compound & symmetry & case & functional & result \\
\hline
sinoite (Si$_2$N$_2$O) & - & $\mathrm{Rh_{Si}}$, sublattice concentration 1/12 & AM05 & net spin magnetic moment per cell 1 Bohr magnetons; largest on-site spin moment 0.389 Bohr magnetons \\
SnS$_2$ & I$\bar{4}$2d & $\mathrm{Bi_{Sn}}$, sublattice concentration 1/10 & SCAN+rVV10 & net spin magnetic moment per cell 0.999 Bohr magnetons; largest on-site spin moment 0.149 Bohr magnetons \\
SrAgCrSe3 & P21/m & Br substituting for Se (next to 3 Ag and 1 Cr), 8.33% Br & r2SCAN & net spin magnetic moment per cell 13 Bohr magnetons; largest on-site spin moment 3.591 Bohr magnetons \\
PtMn & P4/mmm & Sn substituting for Pt, 1 in 16 & HSE12s & net spin magnetic moment per cell 0.000 Bohr magnetons \\